Crystal  System  Method  Remark  Rate coefficient for ionization by electron impact (Maxwell–Boltzmann distribution, k_BT_e = 2 eV) [m³/s]  Rate coefficient for ionization by electron impact (Maxwell–Boltzmann distribution, k_BT_e = 3 eV) [m³/s]  Rate coefficient for ionization by electron impact (Maxwell–Boltzmann distribution, k_BT_e = 5 eV) [m³/s]  Rate coefficient for ionization by electron impact (Maxwell–Boltzmann distribution, k_BT_e = 10 eV) [m³/s]
gaseous ZnMe2(NCMe)  name: (acetonitrile)dimethylzinc  binary-encounter-Bethe (BEB) theory on G0W0 levels//ωB97X-D3(BJ)  not checked against measurements  4.7e-16  3.5e-15  2.2e-14  1.1e-13
gaseous CoI2  name: cobalt diiodide  binary-encounter-Bethe (BEB) theory on G0W0 levels//ωB97X-D3(BJ)  not checked against measurements  6.5e-16  4.9e-15  2.8e-14  1.2e-13
gaseous Si(NC4H8)  name: (pyrrolidino)silicon  binary-encounter-Bethe (BEB) theory on G0W0 levels//ωB97X-D3(BJ)  not checked against measurements  1.3e-15  6.8e-15  3.2e-14  1.4e-13
gaseous Ni(OMe)2  name: dimethoxonickel  binary-encounter-Bethe (BEB) theory on G0W0 levels//ωB97X-D3(BJ)  not checked against measurements  2.9e-16  2.3e-15  1.5e-14  8.3e-14